At the transition-state theory on rev-vdW-DF2//r²SCAN+rVV10 level, the reaction GeH4(g) → GeH3* + H* (dissociative adsorption) at two neighbouring top atoms (bare Si and bare Si) on Si(111) surface with its remaining dangling bonds terminated by H (surface supercell of 1.15 nm²) (remark: r2SCAN+rVV10 missed its lab check on barriers) shows a log10 of the gas-surface reaction rate in s⁻¹ per free site at a reactant gas pressure of 1 Torr and 600 °C of 4.5, a log10 of the gas-surface reaction rate in s⁻¹ per free site at a reactant gas pressure of 1 Torr and 800 °C of 4.3, a log10 of the gas-surface reaction rate in s⁻¹ per free site at a reactant gas pressure of 1 Torr and 1000 °C of 4.2, a log10 of the surface reaction rate constant in s⁻¹, starting from the adsorbed state, at 400 °C of 10.8, a log10 of the surface reaction rate constant in s⁻¹, starting from the adsorbed state, at 600 °C of 11.0 and a log10 of the surface reaction rate constant in s⁻¹, starting from the adsorbed state, at 800 °C of 11.1.
At the transition-state theory on RPBE//r²SCAN+rVV10 level, the etch step (*O)3SiF + HBr(g) → (*O)2SiBrF + *OH (HBr breaking the Si-O back bond) on hydroxylated α-cristobalite SiO2(101) (4.9 OH/nm², single silanols) (in-plane cell area of 1.63 nm²) (remark: r2SCAN+rVV10 missed its lab check on barriers) shows a log₁₀[r(1 Torr, 25 °C)/s⁻¹] for reaction from the gas phase (r per free site) of -23.8, a log₁₀[r(1 Torr, 250 °C)/s⁻¹] for reaction from the gas phase (r per free site) of -12.7 and a log₁₀[r(1 Torr, 600 °C)/s⁻¹] for reaction from the gas phase (r per free site) of -6.7.